* Cu diffusion along the Σ5 (001) twist grain boundary in fcc Rh: RPBE (remark: the same calculation in r2SCAN missed its lab check; may depend on the cell's width) minimum activation energy over directions, referenced to bulk diffusion -1.59 eV, activation energy in the easiest direction minus the bulk value, plus the segregation energy -1.79 eV
* non-crystalline In-Zn oxide of metal composition In:Zn = 2:1, Zn atom (bonded to 4 O at 1.95 to 2.16 Å), defect-free, melt-quenched sample 8: r²SCAN (remark: such values missed their lab check; a learned potential made the glass) zinc-67 quadrupolar coupling C_Q -23.2 MHz, asymmetry parameter η of the electric field gradient tensor 0.04